{"formula": "CuAu-type As2GaIn", "case": "S-vacancy pair (S_As–V_In), In and Ga in alternate (001) planes (the real alloy is mostly random), charge -2, atom: S with 2 Ga at 2.39 Å and 1 In at 2.58 Å, part of the defect", "xc": "r2SCAN", "net Bader charge on S in the ground state [e]": -0.83}
{"formula": "bare GaAs(110)", "case": "F atom (bonded to Ga of the surface) of reacted ClF3 (split into Cl (on As), F (on As) and 2 × F (on Ga)), coverage 0.74 per nm²", "xc": "r2SCAN ΔSCF on r2SCAN+rVV10 geometries", "remark": "not checked against measurements; other products may be lower", "core-level F 1s binding-energy shift relative to F bonded to Cl in gaseous ClF3, a mean over 3 such atoms [eV]": -4.41, "ΔBE_i(F 1s) vs. gas-phase ClF3 (F bonded to Cl), mean over 3 such atoms [eV]": -2.58, "final-state (screening) contribution to the F 1s binding-energy shift relative to F bonded to Cl in gaseous ClF3, averaged over 3 such atoms [eV]": -1.83}
{"formula": "free-standing (011) slab of monoclinic (P21/c) Hf0.5Zr0.5O2 with 8 cation layers", "case": "hafnium and zirconium occupying alternate planes, 1 HCl added to each face of the 38 Å² cell", "xc": "r2SCAN+rVV10", "remark": "not checked against measurements; sensitive to the arrangement of H", "mean cation q_Bader (cation layer 1 from the higher-E_vac face) [e]": 2.63, "mean cation q_Bader (cation layer 2 from the higher-E_vac face) [e]": 2.66, "mean cation q_Bader (cation layer 3 from the higher-E_vac face) [e]": 2.66, "mean cation q_Bader (cation layer 4 from the higher-E_vac face) [e]": 2.66, "mean cation q_Bader (cation layer 5 from the higher-E_vac face) [e]": 2.66, "mean cation q_Bader (cation layer 6 from the higher-E_vac face) [e]": 2.66}
{"formula": "In2O3 (amorphous)", "case": "O atom (of a hydroxyl; neighbours In at 2.14 Å (which has 5 O), In at 2.27 Å (6 O), In at 2.42 Å (6 O); H at 1.015 Å; 1.02 Å from the defect) at interstitial H (charge +1; as a hydroxyl; nearest metals In at 2.5 Å, In at 2.6 Å, In at 2.7 Å, In at 2.8 Å and In at 2.9 Å)", "xc": "LAK with a full core hole on r2SCAN geometries", "remark": "such values missed their lab check; a learned potential made the glass", "ΔE_onset (O K-edge XAS, relative to the same atom without the defect) [eV]": 1.97, "O K-edge XANES centroid shift (same atom, with defect minus without) [eV]": 1.28}
{"formula": "amorphous gallium zinc oxide with an atomic Ga:Zn ratio of 2:1", "case": "O atom (bonded to 2 Ga and 1 Zn; 3.96 Å from the defect) at interstitial H (charge -1; as a hydroxyl; nearest metals Ga at 2.4 Å, Ga at 2.6 Å, Ga at 2.8 Å, Ga at 2.9 Å and Ga at 3.1 Å)", "xc": "r2SCAN", "remark": "not checked against measurements; a learned potential made the glass; metals trap two of the electrons; without the cell's charged background, about 0.2 eV higher per unit of positive charge; with the core hole its sign may differ", "initial-state chemical shift of the O 1s binding energy from its mean in the defect-free film [eV]": 0.29, "change in the atom's initial-state O 1s binding energy on introducing the defect [eV]": 0.20}
{"formula": "alpha-quartz O2Si", "sg": "P3221, #154", "case": "C-Li pair (C_O–Li_i), total magnetic moment 1 μB for q = 0 and 0 μB for q = -1", "xc": "HISS", "remark": "such barriers missed their lab check, and real ones can be far lower", "Eb,n (classical, CC diagram, q = 0 before capture) [eV]": 1.26, "Marcus barrier for electron capture in charge state 0 [eV]": 1.28}
{"formula": "2H-MoSe2", "case": "Au in an interstitial position, at the chemical-potential limit giving the lowest formation energy, Δμ(Au) = 0 eV (elemental reference)", "xc": "r2SCAN+rVV10 with HSE06 band edges", "remark": "a lower state may be missing; not checked against measurements", "defect formation energy at the valence band maximum (q = +1) [eV]": 1.87, "defect formation energy at the valence band maximum (q = 0) [eV]": 2.91, "defect formation energy E^f for a mid-gap Fermi level [eV]": 2.56}
{"formula": "unpassivated InP(110) surface", "case": "etch step *InCl2 + Cl2(g) → *InCl2-Cl + Cl (on 1 P), where Cl is shared with In (Cl2 splitting its Cl-Cl bond; once the site has reacted with 2 Cl2), lateral cell area of 1.47 nm²", "xc": "rev-vdW-DF2//r2SCAN+rVV10", "remark": "not checked against measurements; a barrierless path may exist; a higher saddle may lie on the way; a lower path may exist; the reference surface relaxed to a lower form; the saddle covers only a later part of the step", "transition-state energy relative to the initial state of the path [eV]": 0.81, "ΔETS (relative to the separated reactants) [eV]": -2.41}
{"formula": "O interstitial near the amorphous Al2O3/bixbyite In2O3(001) interface", "case": "0.4 Å into the amorphous Al2O3 from interface 2, bonded to 2 Al + 1 In at charge +2, bonded to 4 Al at charge -2, Fermi level at the VBM of bixbyite In2O3, against O2 molecules", "xc": "HSE06", "remark": "one site in one model; the defect moves or rebonds away from this site; not checked against measurements", "formation energy, charge state 0 [eV]": 1.27}
{"formula": "cubic AlOs", "sg": "Pm-3m, #221", "case": "substitutional Cd impurity at the Al site", "xc": "optB86b-vdW on r2SCAN geometries", "remark": "not checked against measurements", "heat of solution of cadmium (references: bulk Cd and bulk Al) [eV]": 3.25}
{"formula": "clean Cu(111) surface", "case": "C atom (bonded to 3 H and C; one of 2 alike) of intact adsorbed Et2S, coverage = 1.14/nm2", "xc": "r2SCAN ΔSCF on r2SCAN+rVV10 geometries", "remark": "not checked against measurements; the hole is probably overscreened in this small cell", "core-level C 1s binding-energy shift (relative to C bonded to 3 H and C in gaseous Et2S, after adding the adsorbate-free surface's work function) [eV]": -0.37, "final-state (screening) part of the C 1s shift (relative to C bonded to 3 H and C in gaseous Et2S, after adding the adsorbate-free surface's work function) [eV]": -1.85}
{"formula": "clean m-HfO2(-111)", "case": "F atom (in F5W; bonded to W, and to Hf of the surface; F-W 1.98 Å, F-surface Hf 2.17 Å) of the adsorbed product of the step WF6 → WF5* + F*, coverage = 0.76/nm2", "xc": "HSE06 ΔSCF on r2SCAN+rVV10 geometries", "remark": "its lab check passed, but had no case like this; the product may have lower forms", "BE(F 1s) relative to E_vac of the surface prior to adsorption (single-line experimental calibration) [eV]": 691.09}
{"formula": "amorphous In-Ga-Zn oxide (In:Ga:Zn = 1:2:1)", "case": "Zn atom (bonded to 4 O; 2.49 Å from the defect) at interstitial H (charge -1; as a hydroxyl; nearest metals Zn at 2.5 Å, Zn at 2.5 Å, Ga at 2.6 Å, Ga at 2.6 Å and Ga at 2.9 Å)", "xc": "LAK on r2SCAN geometries", "remark": "such values missed their lab check; a learned potential made the glass; metals trap two of the electrons, and in HSE06 such forms are almost never as stable as charge +1; includes a lasting rearrangement of the glass; the sign means little, as η is near 1", "electric quadrupole interaction constant C_Q(⁶⁷Zn) [MHz]": 10.8}
{"formula": "hexagonal GeO2", "case": "interstitial S (S_i) diffusion, path: the lowest for long-range travel along one line, charge 0", "xc": "r2SCAN", "remark": "a rival form or path lies close; not checked against measurements", "activation volume for migration (positive when the barrier increases with pressure) [Å^3]": -8.1, "dE_m/dε for in-plane biaxial strain, (001) plane (ε > 0 in tension) [meV/%]": 78, "lower limit over orientations of the slope of hopping barrier versus tensile strain, uniaxial loading along [100] [meV/%]": 24, "max. dE_m/dε over orientations (uniaxial stress ∥ [100], tensile ε > 0) [meV/%]": 28}
{"formula": "the reaction SiCl4* → SiCl3* + Cl* on Si-terminated Mo3Si(110) precovered with 4.4 Cl per nm²", "case": "1.35 nm² cell", "xc": "RPBE//rev-vdW-DF2", "remark": "DFT didn't follow the whole path; it binds differently on the clean surface; the clean surface's value is doubtful", "transition-state destabilization relative to the clean surface, both energies referenced to the gas (positive = less stable) [eV]": 0.17}
{"formula": "non-crystalline In–Ga–Zn oxide with [In]:[Ga]:[Zn] = 1:4:1", "case": "Ga atom (bonded to 5 O at 1.88 to 1.98 Å), pristine, quenched model 3", "xc": "LAK on r2SCAN geometries", "remark": "such values missed their lab check; a learned potential made the glass", "C_Q (e²qQ/h) of ⁷¹Ga [MHz]": -11.0}
{"formula": "the transition state of the gas-phase ligand exchange RhH(CO)4 + Ga(CH3)3 → Rh(CH3)(CO)4 + GaH(CH3)2", "case": "singlet path", "xc": "ωB97X-D3(BJ)", "imaginary-mode wavenumber (magnitude) [cm^-1]": 164, "sum of Hirshfeld atomic charges Σq over the fragment from reactant 1 [e]": 0.42}
{"formula": "hexagonal B2Ti", "sg": "P6/mmm, #191", "case": "vacancy-mediated Fe diffusion, occupying the Ti lattice site, associated with a missing Ti atom", "xc": "PBEsol on r2SCAN geometries", "remark": "not checked against measurements; activation energies built on it missed their lab check", "activation energy for migration within the (001) plane [eV]": 5.35, "upper bound on the barrier to 3D long-range migration, Em [eV]": 8.77, "peak energy of the highest impurity–vacancy exchange step, measured from the most strongly bound impurity–vacancy pair [eV]": 3.15}
{"formula": "saddle point for the gas-phase Rh(CH2CHCH2)3 + HBr → Rh(CH2CHCH2)2Br + CH3CHCH2 protonolysis reaction", "case": "on the singlet surface", "xc": "ωB97X-D3(BJ)", "imaginary-mode wavenumber (magnitude) [cm^-1]": 1117, "sum of Hirshfeld atomic charges Σq over the fragment from reactant 1 [e]": 0.33}
{"formula": "GaP", "case": "substitutional Nb impurity at the Ga site, charge +1, spin 1/2, about D2d symmetry, nucleus: P with 3 Ga at 2.39 to 2.41 Å and 1 Nb at 2.42 Å, 2.42 Å from the atom with the most spin, mean of 4 alike", "xc": "PBEsol on HSE06 geometries", "∫(ρ↑ − ρ↓) dV over the atom's Voronoi cell [electrons]": 0.018}
{"formula": "Ga adatom on free-standing 1L 1H-MoTe2 with one top-face Te atom exchanged for O", "xc": "r2SCAN+rVV10", "remark": "not checked against measurements", "penetration barrier from above, relative to the landing site [eV]": 2.51, "Ea for penetration of the sheet from below, from the landing site [eV]": 1.89}
{"formula": "orthorhombic Si2Zr", "sg": "Cmcm, #63", "case": "vacancy-mediated Be diffusion, substitutional on the Si site, bound to V_Si, lattice parameters c < a < b", "xc": "r2SCAN", "QTAIM (Bader) net atomic charge of Be at the saddle point [e]": 1.11, "local magnetic moment on Be in the transition state [μB]": 0, "saddle-point relaxation volume [Å^3]": -3.8, "shortest Be-Si interatomic distance at the saddle point [Å]": 2.21, "shortest Be-Zr interatomic distance at the saddle point [Å]": 2.66}
{"formula": "MoO2Cl2 + GeH4 → Mo(GeH3O)(OH)Cl2 (addition, gas phase)", "xc": "ωB97M-V//ωB97X-D3(BJ)", "Eckart transmission coefficient at 100 °C for the highest-energy transition state of the singlet path": 1.7, "Eckart transmission coefficient at 200 °C for the highest-energy transition state of the singlet path": 1.4, "Eckart transmission coefficient at 300 °C for the highest-energy transition state of the singlet path": 1.3, "Eckart transmission coefficient at 400 °C for the highest-energy transition state of the singlet path": 1.2}
{"formula": "non-crystalline In–Ga–Zn oxide with [In]:[Ga]:[Zn] = 3:2:1", "case": "In atom (bonded to 5 O at 2.05 to 2.33 Å), pristine, quenched model 5", "xc": "r2SCAN with semicore states", "remark": "such values missed their lab check, which had only other elements; a learned potential made the glass", "¹¹⁵In NMR quadrupolar coupling parameter C_Q [MHz]": -337}
{"formula": "cubic CdMg3Te4", "sg": "P-43m, #215", "case": "substitutional Sc impurity at the Cd site, atomically ordered alloy", "xc": "r2SCAN+rVV10 with HSE06 band edges + a polaron self-interaction correction", "remark": "such peaks were too low in GaN; this method missed its lab check on levels", "peak emission energy Eem for hole capture at charge 0 (if radiative) [eV]": 1.68}
{"formula": "HCHO* dissociation to HCO* + H* on the RuAl(110) surface exposing both Al and Ru", "xc": "harmonic transition-state theory on RPBE//rev-vdW-DF2", "common logarithm of the rate constant of the back reaction in s⁻¹ per site, at 300 °C and unit coverages": 7.5, "log10 of the reaction probability per gas-surface collision at 300 °C": 0.0}
{"formula": "single Pd atom adsorbed at a close-packed step of Pt(100)", "xc": "transition-state theory on PBEsol with r2SCAN+rVV10's prefactor", "remark": "the same calculation in r2SCAN+rVV10 missed its lab check on barriers", "hopping rate per path for step descent at 25 °C [s⁻¹]": 7.2e-07, "hopping rate per path for step descent at 100 °C [s⁻¹]": 0.0040, "hopping rate per path for step descent at 250 °C [s⁻¹]": 72, "hopping rate per path for step descent at 400 °C [s⁻¹]": 17000}
{"formula": "orthorhombic MoN", "sg": "Pnma, #62", "case": "Br in an interstitial position, host N forced off its site and replaced there by Br, exposed to 1 bar HBr + 1 bar H2, compound formation suppressed", "xc": "r2SCAN", "remark": "not checked against measurements; the defect's cell may have distorted, which slightly raises its energy; the small cell strains the interstitial, raising its energy", "log10 of the bromine solubility (atoms per host atom) at 100 °C": -120.7, "log10 of the bromine solubility (atoms per host atom) at 400 °C": -69.4, "log10 of the bromine solubility (atoms per host atom) at 800 °C": -45.5}
{"formula": "single In atom adsorbed at a close-packed step of Rh(100)", "xc": "RPBE", "energy at the lower step edge relative to the terrace [eV]": -0.320}
{"formula": "cubic AlGa3P4", "sg": "P-43m, #215", "case": "substitutional Pb impurity at the Ga site, ordered structure, atoms exchanged with the bulk elements", "xc": "r2SCAN with HSE06 band edges", "remark": "not checked against measurements", "defect formation energy E^f for a mid-gap Fermi level [eV]": 2.14, "preferred defect charge q with the electron chemical potential at mid-gap [e]": 1}
{"formula": "α-Al2O3", "case": "Ru in an interstitial position, charge 0, spin 1, about S6 symmetry, nucleus: Al with 6 O at 1.85 to 2.01 Å, 2.81 Å from the atom with the most spin, mean of 6 alike", "xc": "DD-PBE0 on HSE06 geometries", "remark": "the ground state is unsure; the isotropic part lacks core polarization", "²⁷Al isotropic hyperfine coupling constant [MHz]": -1.84, "b(²⁷Al) = (A∥ − A_iso)/2 [MHz]": 0.71}
{"formula": "B1 MgO with 4 substitutional Cd on the Mg sublattice per 16-formula-unit supercell", "case": "single quasirandom supercell with P1 symmetry at zero stress, pseudocubic axes a, b, c from shortest to longest", "xc": "LDA", "remark": "not checked against measurements; includes local shifts around the defects", "site-averaged Mg polar displacement δa [Å]": 0.001, "mean polar displacement Δ_Mg along b [Å]": 0.000, "polar displacement parallel to c averaged over magnesium sites [Å]": 0.000, "polarization P from ionic displacements and formal charges [μC/cm²]": 0.0}